Calculated properties

HfC (Fm-3m), dissolved Si, rich limits set by the pure elements or spontaneous vacancies, ignoring other compounds
functional: optB86b-vdW on r2SCAN geometries
remark: the same calculation in r2SCAN missed its lab check
equilibrium activation energy of diffusion by C vacancies, from its most stable site (Hf-rich): 2.97 eV
equilibrium activation energy of diffusion by C vacancies, from its most stable site (C-rich): 4.39 eV

molybdenum monocarbide (MoC) (P-6m2), Ge solute, chemical potentials bounded by the elemental phases or spontaneous vacancy formation, competing compounds not considered
functional: r2SCAN
remark: this method missed its lab check
equilibrium activation energy of diffusion by C vacancies, from its most stable site (Mo-rich): 4.33 eV
equilibrium activation energy of diffusion by C vacancies, from its most stable site (C-rich): 4.76 eV